Simulation summary

When IrPt5Cu4 (P4/mmm, No. 123) is calculated with PBEsol, the density of states within about 0.2 eV of the Fermi level is 1.050 states/eV per atom, the shear modulus (Hill average) is 82.12 GPa, the Young's modulus (Hill average) is 221.4 GPa, the elastic constant C11 is 382.8 GPa, the elastic constant C12 is 170.2 GPa and the elastic constant C13 is 207.2 GPa.